Simulation summary

r2SCAN+rVV10 predicts that an N atom (bonded to 2 C and Zr, and to Rh of the surface; one of 3 alike) of intact adsorbed Zr(NMe2)4 on clean (111) surface of rhodium (coverage 1.01 × 10¹⁴ cm⁻²) has a bonded N–C distance of 1.46 Å, a bonded N–Zr distance of 2.16 Å, a N(adsorbate)-Rh(surface) bond distance of 2.16 Å and a height h above the top non-H atom of the adsorbate-free slab of 2.3 Å.
r2SCAN+rVV10 predicts that an N atom (in C8H24N4Ta; bonded to 2 C and Ta, and to Mo of the surface) of reacted Ta(NMe2)5 (split into C8H24N4Ta (on Mo and O) and C2H6N (on Mo)) on Mo(110)-(2×1)-O (θ = 1/2, 3-fold hollow sites) (coverage 0.89 × 10¹⁴ cm⁻²) (remark: other products may be lower) has a bonded N–C distance of 1.48 Å, a bonded N–Ta distance of 2.24 Å, a N(adsorbate)-Mo(surface) bond distance of 2.47 Å and a height h above the top non-H atom of the adsorbate-free slab of 1.2 Å.
r2SCAN+rVV10 predicts that an N atom (bonded to 2 C and Si; one of 2 alike) of intact adsorbed SiH(NMe2)3 on Al<sub>2</sub>O<sub>3</sub> (amorphous, 7.2 surface OH per nm²) (coverage 0.90 × 10¹⁴ cm⁻²) (remark: one small patch, and a learned potential made the glass; the surface is metastable, as it has a lower form) has a bonded N–C distance of 1.45 Å, a bonded N–Si distance of 1.72 Å and a height h above the top non-H atom of the adsorbate-free slab of 2.0 Å.
r2SCAN+rVV10 gives an N atom (bonded to 2 C, and to Si of the surface) of intact adsorbed pyridine on adsorbate-free (100) surface of Si<sub>0.5</sub>Ge<sub>0.5</sub> with p(2×2)-ordered tilted dimers (coverage 0.82 × 10¹⁴ cm⁻²) (remark: one random arrangement of the alloy) a bonded N–C distance of 1.35 Å, a N(adsorbate)-Si(surface) bond distance of 1.89 Å and a height h above the top non-H atom of the adsorbate-free slab of 1.1 Å.
r2SCAN+rVV10 predicts that an N atom (in C6H18HfN3O3; bonded to 2 C and Hf) of the adsorbed product of the step O-Hf(NMe2)3* + O3 → O-Hf(NMe2)2(NMeCH2-OOOH)* (earlier: Hf(NMe2)4 binds at O-H and loses NMe2 as HNMe2) on hydroxylated monoclinic HfO2(-111), with 2.3 terminal OH and 2.3 bridging OH per nm² (coverage 0.76 per nm²) (remark: the product may have lower forms) has a bonded N–C distance of 1.45 Å, a bonded N–Hf distance of 2.05 Å and a height h above the top non-H atom of the adsorbate-free slab of 2.8 Å.
r2SCAN+rVV10 predicts that an N atom (in a molecule with no bond to the surface; bonded to 2 C and Si; accepting an H bond from O; one of 2 alike) of intact adsorbed SiH2(NEt2)2 on hydroxylated α-cristobalite SiO<sub>2</sub>(101) (single silanols, 4.9 OH/nm²) (coverage 0.61 × 10¹⁴ cm⁻²) has a bonded N–C distance of 1.47 Å, a bonded N–Si distance of 1.74 Å, a r(H···A) as hydrogen-bond acceptor from O–H of 1.93 Å and a height h above the top non-H atom of the adsorbate-free slab of 2.0 Å.
r2SCAN+rVV10 gives an N atom (bonded to 2 C and Si, and to Ta of the surface; one of 2 alike) of intact adsorbed SiMe2(NMe2)2 on adsorbate-free cubic-phase TaN(100) with structural distortion (coverage 0.65 × 10¹⁴ cm⁻²) (remark: the thin slab distorts; the surface is metastable, as it has a lower form; partly dissociated, with a bond stretched by over 18%) a bonded N–C distance of 1.47 Å, a bonded N–Si distance of 2.06 Å, a N(adsorbate)-Ta(surface) bond distance of 2.29 Å and a height h above the top non-H atom of the adsorbate-free slab of 1.8 Å.
r2SCAN+rVV10 predicts that an N atom (bonded to 3 C and Al) of gaseous trihydrido(trimethylamine)aluminium (AlH3(NMe3)) (isolated, in vacuum) has a bonded N–C distance of 1.48 Å and a bonded N–Al distance of 2.04 Å.
r2SCAN+rVV10 predicts that an N atom (in C2H6N; bonded to 2 C, and to Ti of the surface) of the adsorbed product of the step HfCp(NMe2)3 → Hf(C5H5)(NMe2)2* + NMe2* on clean TiN(100) (coverage 0.86 × 10¹⁴ cm⁻²) (remark: the program warned about the relaxation's electronic state; the product may have lower forms) has a bonded N–C distance of 1.44 Å, a N(adsorbate)-Ti(surface) bond distance of 2.01 Å and a height h above the top non-H atom of the adsorbate-free slab of 2.1 Å.
r2SCAN+rVV10 predicts that an N atom (bonded to 2 C, and to Si of the surface) of intact adsorbed pyridine on amorphous Si3N4 with 4.3 NH2 and 4.3 NH per nm² (coverage 0.86 per nm²) (remark: one small patch, and a learned potential made the glass; the surface is metastable, as it has a lower form) has a bonded N–C distance of 1.34 Å, a N(adsorbate)-Si(surface) bond distance of 2.17 Å and a height h above the top non-H atom of the adsorbate-free slab of 0.0 Å.
r2SCAN+rVV10 gives an N atom (bonded to 3 C, and to Ir of the surface) of intact adsorbed NMe3 on 0.25 ML O(fcc)/Ir(111)-(2×2) (coverage 0.98 × 10¹⁴ cm⁻²) a bonded N–C distance of 1.49 Å, a N(adsorbate)-Ir(surface) bond distance of 2.29 Å and a height h above the top non-H atom of the adsorbate-free slab of 1.2 Å.
r2SCAN+rVV10 predicts that an N atom (in C6H18HfN3; bonded to 2 C and Hf, and to Ga of the surface) of the adsorbed product of the step O-H* + Hf(NMe2)4 → O-Hf(NMe2)3* + HNMe2 on amorphous InGaZnO4 with 6.9 OH per nm² (coverage 0.86 per nm²) (remark: one small patch, and a learned potential made the glass; the surface is metastable, as it has a lower form; the product may have lower forms) has a bonded N–C distance of 1.47 Å, a bonded N–Hf distance of 2.28 Å, a N(adsorbate)-Ga(surface) bond distance of 1.99 Å and a height h above the top non-H atom of the adsorbate-free slab of 1.0 Å.
r2SCAN+rVV10 gives an N atom (bonded to 2 C and Si, and to Al of the surface) of intact adsorbed SiH2(NMe2)2 on bare NiAl(110) (coverage 1.08 per nm²) a bonded N–C distance of 1.48 Å, a bonded N–Si distance of 1.82 Å, a N(adsorbate)-Al(surface) bond distance of 2.16 Å and a height h above the top non-H atom of the adsorbate-free slab of 2.3 Å.
r2SCAN+rVV10 gives an N atom (in C2H6N; bonded to 2 C, and to Zr of the surface) of the adsorbed product of the step Hf(NMe2)4 → Hf(NMe2)3* + NMe2* on bare monoclinic ZrO2(-111) (coverage 0.75 per nm²) (remark: the product may have lower forms) a bonded N–C distance of 1.45 Å, a N(adsorbate)-Zr(surface) bond distance of 2.09 Å and a height h above the top non-H atom of the adsorbate-free slab of 1.3 Å.
r2SCAN+rVV10 predicts that an N atom (bonded to 2 C and Si) of gaseous (dimethylamino)silane (SiH3(NMe2)) (isolated molecule) has a bonded N–C distance of 1.45 Å and a bonded N–Si distance of 1.72 Å.
r2SCAN+rVV10 predicts that an N atom (in C2H6N; bonded to 2 C, and to Si of the surface) of reacted SiH3(NMe2) (split into SiH3 (on Si) and C2H6N (on Si)) on bare Si(100) in the p(2×2) buckled-dimer reconstruction (coverage 0.85 × 10¹⁴ cm⁻²) (remark: other products may be lower) has a bonded N–C distance of 1.45 Å, a N(adsorbate)-Si(surface) bond distance of 1.73 Å and a height h above the top non-H atom of the adsorbate-free slab of 1.4 Å.
r2SCAN+rVV10 predicts that an N atom (bonded to 2 C and Al, and to Ru of the surface; one of 2 alike) of intact adsorbed Al(NMe2)3 on bare RuAl(110) (coverage 1.00 per nm²) has a bonded N–C distance of 1.47 Å, a bonded N–Al distance of 1.92 Å, a N(adsorbate)-Ru(surface) bond distance of 2.28 Å and a height h above the top non-H atom of the adsorbate-free slab of 2.5 Å.
r2SCAN+rVV10 gives an N atom (bonded to 2 C and Si, and to Si of the surface) of intact adsorbed SiMe3(NMe2) on clean CoSi<sub>2</sub>(111) surface with Si–Co–Si trilayer termination (coverage 0.91 × 10¹⁴ cm⁻²) a bonded N–C distance of 1.49 Å, a bonded N–Si distance of 1.86 Å, a N(adsorbate)-Si(surface) bond distance of 2.07 Å and a height h above the top non-H atom of the adsorbate-free slab of 2.3 Å.
r2SCAN+rVV10 gives an N atom (bonded to 2 C and Si, and to Ti of the surface; one of 2 alike) of intact adsorbed SiH2(NEt2)2 on clean C54-TiSi<sub>2</sub>(001) slab (coverage 0.64 × 10¹⁴ cm⁻²) (remark: the thin slab distorts; the surface is metastable, as it has a lower form; partly dissociated, with a bond stretched by over 18%) a bonded N–C distance of 1.49 Å, a bonded N–Si distance of 2.04 Å, a N(adsorbate)-Ti(surface) bond distance of 2.19 Å and a height h above the top non-H atom of the adsorbate-free slab of 2.3 Å.
r2SCAN gives interstitial N next to interstitial N in 4H-SiC [P63mc] (4H polytype, charge -2, Cs symmetry) (remark: further local modes may be missing) a shortest N–C bond length at the defect of 1.436 Å, a 2nd smallest bond length r(N–C) at the defect centre of 1.438 Å and a net μ<sub>spin</sub> of 0 μ_B.
r2SCAN+rVV10 predicts that an N atom (bonded to 2 C, and to Al of the surface) of intact adsorbed pyridine on clean AlN(10-10) (coverage 1.08 × 10¹⁴ cm⁻²) has a bonded N–C distance of 1.35 Å, a N(adsorbate)-Al(surface) bond distance of 2.02 Å and a height h above the top non-H atom of the adsorbate-free slab of 2.0 Å.
r2SCAN+rVV10 predicts that an N atom (bonded to 2 C, and to Ru of the surface) of intact adsorbed pyridine on clean (0001) surface of ruthenium (coverage 0.99 × 10¹⁴ cm⁻²) has a bonded N–C distance of 1.38 Å, a N(adsorbate)-Ru(surface) bond distance of 2.08 Å and a height h above the top non-H atom of the adsorbate-free slab of 2.1 Å.
r2SCAN+rVV10 predicts that an N atom (in C5H15N2Si; bonded to 2 C and Si) of reacted SiMe2(NMe2)2 (split into C5H15N2Si (on W) and CH3 (on W)) on clean (110) surface of tungsten (coverage 0.88 × 10¹⁴ cm⁻²) (remark: other products may be lower) has a bonded N–C distance of 1.45 Å, a bonded N–Si distance of 1.74 Å and a height h above the top non-H atom of the adsorbate-free slab of 3.6 Å.